Simulation summary

| Crystal | Symmetry | Case | Functional | Remark | Result | lab value |
|---|---|---|---|---|---|---|
| Co3NiCu8 | P-3m1 | - | r2SCAN | - | density 9.156 g/cm³; mean distance to the nearest neighbour 2.488 Å; lattice constant a 4.980 Å; lattice constant c 6.280 Å; mean distance from Ni to its 12 nearest neighbours 2.512 Å; mean distance from Co to its 12 nearest neighbours 2.515 Å | - |
| monoclinic RbCdIrBr₄Cl₂ | #5 | - | LDA | - | electron effective mass 2.02 electron masses | - |
| tetragonal SnGe₂ | #141 | - | PBEsol | without LO-TO splitting | highest zone-center phonon 242 cm⁻¹ | - |
| rhombohedral Ta₅C₂Ge₂Sn | #160 | - | PET-MAD-S 1.6 (machine-learned potential) | - | lowest optical phonon at the zone centre (negative if imaginary) -38.97 cm⁻¹ | - |
| hexagonal Nb₃Mo₃Ge₂Si | #189 | - | LDA | - | density of states within about 0.2 eV of the Fermi level 0.404 states/eV per atom | - |
| trigonal B₃PAsSb | #156 | -0.75% biaxial strain in the (0001) plane | r2SCAN | - | volume 14.3 Å³ per atom | - |
| wurtzite indium nitride | - | +3.6% shear strain between [1-100] and [11-20] | AM05 | - | theoretical band gap 0.00 eV | unstrained InN (P63mc): band gap = 0.67 eV |
| rhombohedral Cd₃Hg₂Se₅ | #160 | - | LDA | - | volume 27.7 Å³ per atom | - |